Calculations on CuIn3P2Se2 in P-4m2 with MACE-MPA-0 (machine-learned potential) yield an atomic volume of 26.0 Å³/atom.
Calculations on Cd8S6SeTe in R3m (-2% strain applied along the [0001] axis) with Stillinger-Weber (force field) yield a strain energy of 3.259 meV/atom and a uniaxial stress (tension positive) of -1.989 GPa.
Calculations on Cs2PbBr2At2 in I4/mmm (under 1.5 GPa) with r2SCAN (remark: doubtful: two programs disagree under PBEsol) yield a unit-cell parameter c of 18.88 Å.
With LDA, we obtain for Mg2ZnAs2 in P3m1 (remark: doubtful: it includes the strain energy of another functional's geometry) a formation energy from the elements of -0.48 eV per atom.